Zr₃Te in Pm3̄m, cubic | LDA | formation energy: -0.4 eV atom⁻¹
La2MgCd in P4/mmm | PET-OMat-S (machine-learned potential) | formation energy: -0.2 eV atom⁻¹
Nb₂W₂VC₅ in P3m1, trigonal | PET-OMat-S (machine-learned potential) | formation energy: -0.2 eV atom⁻¹
SbAlO2S in P4mm | GGA-PBEsol | formation energy: -1.7 eV atom⁻¹
LiBeAs in P6₃mc, hexagonal | PET-MAD-S 1.6 (machine-learned potential) | formation energy: -0.5 eV atom⁻¹
SrCa5O6 in C2/m | MACE-MPA-0+D3(BJ) (machine-learned potential) | formation energy: -3.2 eV atom⁻¹
YScAu4 in C2/m | PET-OMat-S (machine-learned potential) | formation energy: -0.9 eV atom⁻¹
BaPd₂Al₃ in P6/mmm, hexagonal | PET-OMAD-S (machine-learned potential) | formation energy: -0.6 eV atom⁻¹
NbCu2 in I4/mmm | r2SCAN+SOC | formation energy: 0.1 eV atom⁻¹
CaMgAsBr in P4/nmm, tetragonal | GGA-PBEsol | formation energy: -1.2 eV atom⁻¹
MnAs₂ in Pnnm, orthorhombic | GGA-PBEsol | formation energy: -0.3 eV atom⁻¹
Pb2AlTaO6 in Fm-3m | GGA-PBEsol | formation energy: -2.3 eV atom⁻¹
As₃AlN₄ in R3m, rhombohedral | r2SCAN+D3(BJ) | formation energy: 0.2 eV atom⁻¹
Ga₂Al₂P₃Bi in P3m1, trigonal | HSE06 | formation energy: -0.4 eV atom⁻¹
MgTa₂C in P6₃/mmc, hexagonal | HSE06 (remark: doubtful: it includes the strain energy of another functional's geometry) | formation energy: -0.4 eV atom⁻¹
SnGe₄Pb₇ in P3m1, trigonal | LDA | formation energy: 0.2 eV atom⁻¹
Sn₂Ge₃C in Cm, monoclinic | GAM | formation energy: 0.4 eV atom⁻¹
InGaSe₃ in Cmc2₁, orthorhombic | PET-OMat-S+D3(BJ) (machine-learned potential) | formation energy: -0.5 eV atom⁻¹
HfTiMoCo in P4mm | GGA-PBEsol | formation energy: -0.2 eV atom⁻¹
Y₃ScC₂Te₂ in P3m1, trigonal | r²SCAN | formation energy: -1.1 eV atom⁻¹
HgZn₂S₃ in Imm2, orthorhombic | vdW-DF3-opt2 | formation energy: -0.7 eV atom⁻¹
PtPdAgMg in Pmmm, orthorhombic | HSE06 | formation energy: -0.5 eV atom⁻¹
AlVO₄ in Fd3̄m, cubic | GGA-PBEsol | formation energy: -2.5 eV atom⁻¹
Pd₃Sn₄ in C2/m, monoclinic | AM05 (remark: doubtful: it includes the strain energy of another functional's geometry) | formation energy: -0.5 eV atom⁻¹
ScGe₂SbSe₅ in Cm, monoclinic | r²SCAN | formation energy: -0.7 eV atom⁻¹
MgPdInSn in P3m1, trigonal | r²SCAN | formation energy: -0.4 eV atom⁻¹
GeNb₃C₃Sn in Amm2, orthorhombic | OFR2 (remark: doubtful: it includes the strain energy of another functional's geometry) | formation energy: 0.3 eV atom⁻¹
YSc₂InN₄ in I4̄m2, tetragonal | MACE-MPA-0 (machine-learned potential) | formation energy: -1.3 eV atom⁻¹
YInW₂O₈ in P3̄m1, trigonal | LDA (remark: doubtful: it includes the strain energy of another functional's geometry) | formation energy: -2.5 eV atom⁻¹
HfZrS₂Se₂ in C2/m, monoclinic | rVV10 | formation energy: -1.5 eV atom⁻¹
In₆P₃Sb₂As in C2/m, monoclinic | GAM | formation energy: 0.3 eV atom⁻¹
TiZnB in P3̄m1, trigonal | HSE06 (remark: doubtful: it includes the strain energy of another functional's geometry) | formation energy: -0.6 eV atom⁻¹